- C₈H₂₀Cu₂I₂N₄S₄ (P-1): r²SCAN+D3(BJ) (remark: doubtful) hole conductivity effective mass (directional harmonic mean) 5.532 m_0
- BaSr3SeTe3 (Amm2), +2% biaxial strain in the (010) plane: r2SCAN meta-GGA hole conductivity effective mass (directional harmonic mean) 0.452 m_0, E_strain 7.812 meV per atom, mean in-plane normal stress in the tension-positive convention 1.616 GPa
- GeAsSe (Pnna), +2.25% biaxial strain in the (001) plane: rev-vdW-DF2 hole conductivity effective mass (directional harmonic mean) 0.743 m_0, E_strain 6.003 meV per atom, mean in-plane normal stress in the tension-positive convention 1.664 GPa
- CaAgTeF (P4/nmm), uniaxial [001] strain of +1%, laterally clamped: DFT (PBEsol) (remark: doubtful) hole conductivity effective mass (directional harmonic mean) 0.406 m_0
- C₇H₃F₂N (P2₁/m), P = 2 GPa: HSE06+D3(BJ) (remark: doubtful) hole conductivity effective mass (directional harmonic mean) 2.363 m_0
- BaSr₂Mg₃O₆ (C2): r²SCAN+rVV10 hole conductivity effective mass (directional harmonic mean) 2.902 m_0
- AgBC₄N₄ (P-43m), uniaxial [001] strain of +1.6%, laterally clamped: DFT-LDA (remark: doubtful) hole conductivity effective mass (directional harmonic mean) 5.834 m_0
- NOBrF4 (I4cm), at 1 GPa: r²SCAN+D3(BJ) (remark: doubtful: two programs disagree under rev-vdW-DF2) hole conductivity effective mass (directional harmonic mean) 6.696 m_0
- ZnN₂O₆ (Pa-3): DFT (PBEsol) hole conductivity effective mass (directional harmonic mean) 3.445 m_0
- Rb₂SrSn₂S₄ (C2/m), (001) in-plane biaxial strain of -1%: WC hole conductivity effective mass (directional harmonic mean) 0.574 m_0
- CsRbAg₂SSe (Amm2): HSE06 hybrid DFT (remark: doubtful) hole conductivity effective mass (directional harmonic mean) 1.380 m_0
- MgPb₃S₄ (R-3m): BEEF-vdW hole conductivity effective mass (directional harmonic mean) 0.221 m_0